DFT results

crystal	space group	case	theory	remark	work function [eV]
IrSbP(001) slab	P2₁/c, no. 14	t_film = 11.5 Å	GGA-PBEsol	-	4.7
Sr₅Sn₂(001) slab	C2/c, no. 15	t_film = 12.6 Å	vdW-DF-C09	-	2.2
UBC(100) slab	Cmcm, no. 63	t_film = 5.4 Å	HSE	-	3.4
Ti3Mo2Zn	P4/mmm	(101) surface, 6.0 Å film	AM05	-	2.9
Y3PtIn5	P-62m	(10-10) surface, 19.2 Å film	r²SCAN+SOC	-	3.7
V₃S₂	I4/mmm, no. 139	two-dimensional (2D) nanosheet, 3-layer-thick film	r²SCAN+D3(BJ)	-	4.4
MnPt₃Cu(001) slab	Cmcm, no. 63	t_film = 7.7 Å	HSE12s	not the ground state	4.8
Ti₃Nb₂C₂N₃(001) slab	I4/mmm, no. 139	t_film = 10.8 Å	HSE12s	doubtful	3.9